Computed values

| crystal | symmetry | case | theory | calculated VBM–CBM gap [eV] |
|---|---|---|---|---|
| Hf₃ZrO₈ | Amm2, no. 38 | -0.8% uniaxial strain parallel to [100] | HSE06@PBE | 6.35 |
| Pt₂NiGe₂ | Amm2, no. 38 | -0.5% uniaxial strain parallel to [100] | DFT-PBE | 0.00 |